First-principles data

We ran transition-state theory on r2SCAN+rVV10 on the reaction MoCl5 → MoCl4* + Cl* on F-terminated amorphous HfO2 (6.7 F nm⁻²) (surface cell area 1.19 nm², p = 10 Pa) (remark: this method missed its lab check on sticking probabilities; a lower path may exist; one patch of a glass that a learned potential made; the product can fall back, so it assumes a further step that takes 1 s; the slab has a lower form) and found that its log₁₀ of the net reaction rate per surface site (s⁻¹) at 150 °C, side reactions ignored is 4.2, its log₁₀ of the net reaction rate per surface site (s⁻¹) at 250 °C, side reactions ignored is 4.0, its log₁₀ of the net reaction rate per surface site (s⁻¹) at 350 °C, side reactions ignored is 3.3 and its log₁₀ of the net reaction rate per surface site (s⁻¹) at 450 °C, side reactions ignored is 1.2.

When the reaction Ru(acac)2(CO)2 → Ru(acac)(CO)2* + acac* (Ru(acac)2(CO)2 = bis(acetylacetonato)dicarbonylruthenium) at a full inhibitor layer of butanethiol (bound by BuSH → C4H9S* + ½ H2; 5.7 per nm²), less one molecule per cell, on pristine Ru(0001) (surface cell area 1.57 nm², p = 10 Pa) is calculated with transition-state theory on r2SCAN+rVV10 (remark: not checked against measurements; from a constrained structure, not a true saddle; the final products' energy is unknown; with estimated vibrations), the log₁₀ of the net reaction rate per surface site (s⁻¹) at 150 °C, side reactions ignored is -42.8, the log₁₀ of the net reaction rate per surface site (s⁻¹) at 250 °C, side reactions ignored is -35.3 and the log₁₀ of the net reaction rate per surface site (s⁻¹) at 350 °C, side reactions ignored is -30.1.